BaBi2HfO6 (R3), +2.25% shear strain between [0001] and [1-100] by HSE06 hybrid DFT (remark: doubtful) => direction-averaged hole mass m<sub>h</sub> (harmonic mean) 1.948 mₑ
TiV3C3 (R3m), -1.5% biaxial strain in the (0001) plane by DFT (PBEsol) => density of states within about 0.2 eV of the Fermi energy 0.638 states/eV per atom, strain energy 5.704 meV/atom, average in-plane stress (σ<sub>xx</sub> + σ<sub>yy</sub>)/2 (tensile > 0) -6.502 GPa